Compound, Case, Theory, Remark, Result
α-cristobalite SiO2(101) with 4.9 single silanols per nm², "band of the bend of OH bonded to Hf and Zr (mixed with the Zr-O stretch of OH bonded to Hf and Zr; the 3rd highest in wavenumber of 3 such; one mode per cell) at the reacting site after the step Zr-O-H* + HfCl4 → Zr-O-HfCl3* + HCl (earlier: ZrCl4 binds at O-H and loses Cl as HCl, then H2O replaces the grafted group's Cl with OH, releasing HCl (three times)), 1.6 nm² cell", GGA-PBEsol, "not checked against measurements; the product may have lower forms; rough, from few k-points", "infrared intensity per cell, sum of the two in-plane polarizations 160 km/mol"
hydroxylated (-111) surface of monoclinic HfO2 with 2.3 terminal OH/nm² and 2.3 bridging OH/nm², "band of the antisymmetric C-H stretch of CH3 bonded to C (2 modes per cell) at the reacting site after the step O-H* + Ru(EtCp)(dmpd) → O-Ru(EtCp)* + Hdmpd (dmpd = 2,4-dimethylpentadienyl), computational cell 1.3 nm² in area", r²SCAN+rVV10, not checked against measurements; the product may have lower forms, "integrated IR absorption intensity per cell, polarised along the surface normal 1.6 km/mol"
clean 2×1-reconstructed Si(001) surface, "band of the bend of SnH bonded to three Si (2 modes per cell) at the reacting site after the step GeH4(g) → GeH3* + H* (at the two atoms of one dimer (bare Si and bare Sn)), computational cell 2.4 nm² in area", GGA-PBEsol, not checked against measurements; the product may have lower forms, "integrated IR absorption intensity per cell, polarised along the surface normal 0.5 km/mol"
a-InGaZnO4 surface at a coverage of 6.9 OH/nm², "band of the torsion of OH bonded to Ga (one mode per cell) at the reacting site before the step O-H* + HfCl4 → O-HfCl3* + HCl, computational cell 1.2 nm² in area", GGA-PBEsol, "not checked against measurements; one small patch, and a learned potential made the glass", "integrated IR absorption intensity per cell, polarised along the surface normal 0.3 km/mol"
β-Si3N4(0001) with 6.0 NH2 and 6.0 NH per nm², "band of the antisymmetric Si-N stretch of NH2 bonded to two Si (one mode per cell) at the reacting site before the step N-MoF5* + NH3 → N-MoF4(NH2)* + HF (earlier: MoF6 binds at N-H and loses F as HF; one surface proton had also moved), 1.5 nm² cell", GGA-PBEsol, "not checked against measurements; less sure, as it couples to atoms that were held; rough, from few k-points", "infrared intensity per cell, sum of the two in-plane polarizations 200 km/mol"
clean Ru(0001), "band of the umbrella of CH3 bonded to N (2 modes per cell) at the reacting site before the step SiMe3* → SiMe2* + Me* (earlier: SiMe3(NMe2) dissociates at its bond to NMe2), computational cell 1.0 nm² in area", rev-vdW-DF2, not checked against measurements, "integrated IR absorption intensity per cell, polarised along the surface normal 1.5 km/mol"
"bare Ge(100), with buckled dimers (p(2×2))", "band of the C-H stretch of CH3 bonded to N (the lower in wavenumber of 2 such; one mode per cell) at the reacting site after the step SiMe3(NMe2) → SiMe3* + NMe2*, 1.3 nm² cell", GGA-PBEsol, not checked against measurements; the product may have lower forms, "integrated IR absorption intensity per cell, polarised along the surface normal 0.0 km/mol"
"fluorinated wurtzite ZnO(10-10), with 11.9 F per nm²", "band of the antisymmetric Zn-F stretch of F bonded to three Zn (mixed with the skeletal bend at Zn bonded to four F and O; skeletal bend at Zn bonded to two F and two O; 10 modes per cell), 1.3 nm² cell", rev-vdW-DF2, "not checked against measurements; less sure, as it couples to atoms that were held", "integrated IR absorption intensity per cell, polarised along the surface normal 12 km/mol"
"hydroxylated α-Al2O3(0001), with 15.3 bridging OH per nm²", "band of the C-C stretch of CH3 bonded to C (one mode per cell) at the reacting site after the step O-SiMe3* + ZnEt2 → O-ZnEt* + SiMe3Et (earlier: SiMe3(NMe2) binds at O-H and loses NMe2 as HNMe2), 1.4 nm² cell", GGA-PBEsol, not checked against measurements; another conformer than in r2SCAN+rVV10; the product may have lower forms, "integrated IR absorption intensity per cell, polarised along the surface normal 0.4 km/mol"
adsorbate-free InP(110), "band of the antisymmetric C-H stretch of CH3 bonded to N (the higher in wavenumber of 2 such; 2 modes per cell) at the reacting site after the step SiMe3(NMe2) → SiMe3* + NMe2*, computational cell 1.5 nm² in area", rev-vdW-DF2, not checked against measurements; the product may have lower forms, "integrated IR absorption intensity per cell, polarised along the surface normal 5.1 km/mol"
bare Cu(111), "band of the bend of CH bonded to two C and Cu (mixed with the C-C stretch of CH bonded to two C and Cu; C-C stretch of CH bonded to two C; the highest in wavenumber of 8 such; 2 modes per cell) at the reacting site after the step RuCp2 → Ru(C5H5)* + C5H5*, 0.9 nm² cell", GGA-PBEsol, not checked against measurements; the product may have lower forms, "integrated IR absorption intensity per cell, polarised along the surface normal 0.0 km/mol"
"hydroxylated monoclinic ZrO2(001), with 7.5 bridging OH per nm²", "band of the bend of OH bonded to two Zr (the highest in wavenumber of 3 such; 3 modes per cell) at the reacting site before the step O-H* + MoO2Cl2 → O-MoO2Cl* + HCl, 1.1 nm² cell", GGA-PBEsol, not checked against measurements, "integrated IR absorption intensity per cell, polarised along the surface normal 4.6 km/mol"
"zinc-blende ZnS(110) with 1 ML of H2S (one per surface Zn), one-third dissociated into SH and H", "band of the antisymmetric Si-C stretch of CH3 bonded to Si (mixed with the rock of CH3 bonded to Si; one mode per cell) at the reacting site after the step S-H* + SiMe3(NMe2) → S-SiMe3* + HNMe2, computational cell 1.2 nm² in area", rev-vdW-DF2, not checked against measurements; the product may have lower forms, "integrated IR absorption intensity per cell, polarised along the surface normal 0.0 km/mol"
bare Mo(110), "band of the skeletal bend at N bonded to two C and two Mo (mixed with the Mo-N stretch of N bonded to two C and two Mo; the lower in wavenumber of 2 such; one mode per cell) at the reacting site after the step NMe2* → MeN=CH2* + H* (earlier: NMe2 is adsorbed alone), 1.1 nm² cell", GGA-PBEsol, not checked against measurements; the product may have lower forms, "integrated IR absorption intensity per cell, polarised along the surface normal 0.2 km/mol"